Calculations on interstitial Na at the perfect screw dislocation in Si [Fd3̄m] (Burgers vector 1/2⟨110⟩, line along ⟨110⟩, core structure: glide set, reconstructed with a double period, one defect per 15.4 Å of line) with r2SCAN yield a nearest-neighbor distance of Na at the dislocation core, charge state +1 of 2.74 Å, a Löwdin atomic charge of Na at the dislocation core (defect charge state +1) of 0.75 e, a core-centre distance of the minimum-energy site, charge +1 of 1.5 Å and an excess Voronoi volume of its most stable site in the clean dislocation core, for charge state +1 of 4.1 %.